First-principles data

stannite HgCu2GeS4 (I-42m, tetragonal), Te substituting for Ge (Te_{Ge}), 1 in 4 by PBEsol -> substitution energy 2.2 eV
Li4TeO5 (P-1), S substituting for O (site 5 of 5), 1 in 20 by HSE06 -> calculated largest eigenvalue gap in the neighborhood of the Fermi level 3.954 eV, calculated HOMO-LUMO energy gap ΔEHL 3.954 eV
La2SeS (P4/mmm), Cl substituting for S, 1 in 8 by PET-MAD-S 1.6 (machine-learned potential) -> substitution energy 1.1 eV
wurtzite cadmium selenide, Ti substituting for Cd (Ti_{Cd}), 5.56% Ti by AM05 (remark: doubtful: the moment doesn't fit the electron count, so bands are partly filled on this k-mesh) -> net spin magnetic moment per cell 1.75 μ_B, highest spin magnetic moment among all atomic sites 1.378 μ_B